Calculated properties

Crystal  Symmetry  Case  Functional  Remark  Result
AgSc4AlSe8  P-42m  -  DFT-PBEsol  -  lowest optical phonon at the zone centre (negative if imaginary) 13.63 cm⁻¹
Nb3AlN2 (niobium aluminum nitride)  No. 194  -  HSEsol  without LO-TO splitting  top optical phonon 565 cm-1
CMnO3  No. 13  up-up-down spin configuration  SCAN0  -  net moment 0.33 μB/atom
C2H7ClN4O5  P21/c  at 4 GPa  DD-RSH-CAM  -  theoretical band gap 8.99 eV